First-principles data

According to r2SCAN+D3(BJ)-ATM, the (100) surface plane of Be3ZnO4 (beryllium zinc oxide) (space group I-42m) (10.0 Å slab) has an electron affinity of 6.15 eV. According to PBEsol, the (010) surface plane of La2CoPtO6 (lanthanum cobalt platinum oxide) (space group P21/c) (11.6 Å slab) has an electron affinity of 4.75 eV. According to HISS, the (100) surface plane of avogadrite (KBF4) (13.0 Å slab) has an electron affinity of 0.43 eV. At the LDA level, the (010) surface of MgSn2Sb2 (space group Cmc21) (8.6 Å film) shows an electron affinity of 4.38 eV. At the r2SCAN level, RbCl2F (110) (space group P4/mmm) (14.0 Å slab) shows an electron affinity of 3.72 eV. According to HSE06@PBE, the (11-20) surface plane of GaAl2As3 (gallium aluminum arsenide) (space group P3m1) (8.0 Å slab) has an electron affinity of 3.84 eV. At the HSEsol level, YTlSeTe (11-20) (space group P-6m2) (4.2 Å slab) shows an electron affinity of 3.02 eV. According to LDA, a 2D slab of CaCdI4 (calcium cadmium iodide) (space group C2/m) (2-layer) has an electron affinity of 4.45 eV. At the HSE06 level, Ge5Si (001) (space group C2/m) (film thickness: 10.2 Å, termination: H) shows an electron affinity of 3.19 eV. According to r2SCAN, the (100) surface of MgCd4O5 (space group I-4) (3.9 Å film) has an electron affinity of 4.84 eV. According to SG4, CsGeTaS5 (010) (space group P-1) (13.2 Å slab) has an electron affinity of 3.64 eV. According to r2SCAN+SOC, Pb7Se6Te (001) (space group C2/m) (9.6 Å slab) has an electron affinity of 3.95 eV. According to HISS, the (010) surface of SrCa5S6 (space group C2/m) (12.1 Å film) has an electron affinity of 1.86 eV. According to LDA, ordered Mg0.4Cd0.6S (11-20) (space group R-3m) (7.5 Å slab) has an electron affinity of 4.84 eV. According to HSE06, CoPSe (001) (space group Pbca) (16.6 Å slab) has an electron affinity of 4.23 eV. At the PBEsol level, the (010) surface plane of GaAlTe3 (gallium aluminum telluride) (space group Cc) (12.6 Å slab) shows an electron affinity of 4.31 eV. At the HSE06 level, a neutral Cr-on-In antisite in a sheet of InCrS3 (20-atom cell) (remark: doubtful) shows an electron affinity of 4.77 eV. At the BEEF-vdW level, the (001) surface plane of Li3Ba2TaN4 (lithium barium tantalum nitride) (space group C2/c) (9.6 Å slab) shows an electron affinity of 1.73 eV. At the MVS level, the (001) surface plane of In2HfO5 (indium hafnium oxide) (space group Cmcm) (16.1 Å slab) shows an electron affinity of 2.89 eV. According to r2SCAN+D3(BJ), Li2HCl (11-20) (space group R-3m) (8.3 Å slab) has an electron affinity of 1.35 eV. At the HSE06 level, the (100) surface of KH2MnPO5 (space group Pmn21) (8.5 Å film) (remark: not the ground state) shows an electron affinity of 1.87 eV. According to HSE06, the (010) surface plane of K2CuNbSe4 (potassium copper niobium selenide) (space group Fddd) (13.4 Å slab) has an electron affinity of 3.04 eV. At the r2SCAN level, ordered LiTe0.5S1.5 (001) (space group P21/c) (7.7 Å slab) shows an electron affinity of 4.34 eV. At the HISS level, the (0001) surface plane of MgNiO3 (magnesium nickel oxide) (space group R-3) (13.5 Å slab) shows an electron affinity of 5.47 eV. According to HLE16, thortveitite-type Co2As2O7 (110) (5.0 Å slab) has an electron affinity of 7.75 eV. According to HSE06, the (11-20) surface of Hf3N4 (space group R-3m) (8.5 Å film) has an electron affinity of 2.05 eV. According to HSE12, the (110) surface plane of Cs2KCrBr6 (cesium potassium chromium bromide) (space group Fm-3m) (7.9 Å slab) has an electron affinity of 3.35 eV. According to PBEsol, ordered InSe0.5S0.5 (110) (space group Pmn21) (3.8 Å slab) has an electron affinity of 4.21 eV. According to r2SCAN, a 2D slab of ZrMo2Se4Te2 (space group Cm) (1-layer) (remark: doubtful) has an electron affinity of 5.00 eV. At the HISS+SOC level, the (11-20) surface plane of RaSnF6 (radium tin fluoride) (space group R-3) (11.3 Å slab) shows an electron affinity of 3.07 eV. At the HSE06 level, ordered Ga0.6Al0.4As (100) (space group I-4m2) (8.0 Å slab) shows an electron affinity of 3.85 eV. At the rev-vdW-DF2 level, a 2D slab of TiSn2S6 (titanium tin sulfide) (space group P-31m) (2-layer) shows an electron affinity of 6.40 eV.